DFT results

1. fluorinated wurtzite ZnO(10-10), with 11.9 F per nm², reaction Zn(CO)2* + 2 F* → Zn vacancy + ZnF2(CO)2(g) at a top Zn atom (originally bonded to 4 F and 1 O), 1.34 nm² cell: r2SCAN+rVV10 (remark: not checked against measurements; a state may be metastable; the surface is metastable, as it has a lower form) E_des(etch product) 3.22 eV
2. amorphous Al₂O₃ (7.2 F nm⁻²), reaction AlI2* + F* → Al vacancy + AlFI2(g) at a top Al atom (originally bonded to 2 O and 2 F), 1.11 nm² supercell: ωB97M-V//r2SCAN+rVV10 (remark: not checked against measurements; a state may be metastable; one patch of a glass that a learned potential made; the surface is metastable, as it has a lower form) E_des(etch product) 3.02 eV